Task: estimate the hybrid DFT (HSE06) result for Fr1 Na2 P1 (1 0 0) (space group Pmmn) (9.9 Å film).
Answer: calculated smallest direct gap 0.743 eV

Q: What does optPBE-vdW give for Cu3 Ni2 Pt1 (space group P3m1)?
A: The density of states within about 0.2 eV of the Fermi level is 0.903 states/eV per atom, the spin polarisation near the Fermi level is -26.28 % and the largest spin moment on one atom is 0.384 μB.

Q: What does DFT-PBEsol give for Cd1 Pb2 Sn1 Te4 (1 1 0) (space group P4mm) (6.3 Å film)?
A: The calculated smallest direct gap is 0.530 eV.

Q: What does DFT-PBEsol give for Se1 Zn1 (11-20) (space group R3m) (9.9 Å film)?
A: The ionization potential is 5.74 eV.
In experiments on Se1 Zn1 (F-43m), the ionisation energy is 6.82 eV (vacuum-cleaved surface).

Task: estimate the PET-MAD-S 1.6 (machine-learned potential) result for Y5TiN6 (space group C2/m).
Answer: bulk modulus 161 GPa

Q: What does DFT (r2SCAN) give for an aluminum atom occupying a gallium lattice site (Al(Ga)) in Ag4 Au1 Ga1 (space group Amm2) (1 in 6)?
A: The lattice constant a is 4.702 Å, the lattice constant b is 2.919 Å, the lattice constant c is 14.92 Å, the mean distance from the doped site to its 12 nearest neighbours is 2.861 Å and the change in volume per atom is -0.203 %.

Task: estimate the rev-vdW-DF2 result for Co1 Cr1 (space group Pmma).
Answer: density of states within about 0.4 eV of the Fermi level 1.161 states/eV per atom

Task: estimate the DFT-PBEsol result for Ba2 O4 V1 (space group I4/mmm).
Answer: density of states within about 0.2 eV of the Fermi level 0.401 states/eV per atom, spin polarisation near the Fermi level 83.12 % and largest spin moment on one atom 0.582 μB

Q: What does hybrid DFT (HSE06) give for B3 N1 Ti3 (0 0 1) (space group Cmcm) (4.5 Å film) (remark: doubtful: it includes the strain energy of another functional's geometry)?
A: The surface energy is 3.47 J/m².

Q: What does DFT-PBEsol give for the (11-20) surface of RuNi2Cu (space group P-6m2) (5.1 Å film)?
A: The surface energy is 2.71 J/m².

Q: What does DFT (r2SCAN) give for Cu1 Ni4 Se8 (0 0 1) (space group F-43m) (9.9 Å film)?
A: The calculated band gap is 0.00 eV.

Task: estimate the DFT (r2SCAN) result for Al6 Co1 Cu2 Ru1 (11-20) (space group P3m1) (4.1 Å film).
Answer: work function 4.49 eV